Computed values

| crystal | symmetry | case | method | remark | result |
|---|---|---|---|---|---|
| Ge1 O4 Ti1 | Cmmm | - | HSE06 (on a learned potential's structures, which DFT didn't relax again where its forces were small, with any size correction from that potential's own relaxations, and in HSE06's lattice) | - | HSE06 migration barrier of interstitial H along the lowest-energy path 0.737 eV |
| m-Li2ZrO3 | - | gap: HSE06, wavelength: 589, thickness: 500 | r2SCAN with independent particles and HSE06's gap, at long wavelengths | - | independent-particle refractive index in the long-wavelength limit 1.92; Δn(ω→0) in the IPA 0.064 |
| cubic SrTiO3 | Pm-3m | (110) surface | r2SCAN+rVV10 | may be polar | E_surf 3.95 J/m^2 |
| B1 N4 Zr5 | C2/m | - | r²SCAN | - | cell volume per atom 12.6 Å³ per atom |
| Ga2 Ge1 Mg1 N4 | I-42m | - | G0W0@r2SCAN (with r2SCAN's spin-orbit coupling added) | - | calculated lowest direct G₀W₀ quasiparticle gap including SOC 3.79 eV; calculated G0W0+SOC direct–fundamental gap difference 0.00 eV |
| BeGeAs2 | I-42d | - | HSE06+D3 | - | formation energy per atom -0.22 eV per atom |
| Mn1 O4 Rb2 | Pnma | - | r²SCAN | - | formation energy per atom -1.82 eV per atom |
| (010)-oriented Ge3 La4 Sb1 surface | Cmmm | - | r²SCAN | - | E_surf 0.65 J/m^2 |
| Ta3Te4 | P63/m | (12-30) surface | r2SCAN+rVV10 | - | E_surf 0.77 J/m^2 |
| (310)-oriented Ge2 Mg1 Th2 surface | P4/mbm | - | r²SCAN | - | workfunction 3.43 eV |
| CuNbO3 | C2/m | neutral O vacancy, O-rich | r²SCAN | - | defect formation energy 4.63 eV |
| Mg4ZnSe5 | R3m | - | HSE | - | calculated energy gap 3.02 eV |